hexagonal Sc₂Co₃Al (0001) surface in #194 by r²SCAN -> surface energy 1.92 J/m2